With r2SCAN meta-GGA, we obtain for PuYRb<sub>2</sub>O<sub>6</sub> [Fm-3m, no. 225] a cell volume per atom of 16 Å^3/atom.

Calculations on InCdLiSe<sub>3</sub> [Cm, no. 8] with HSE06 hybrid DFT yield a theoretical energy gap of 2.0 eV.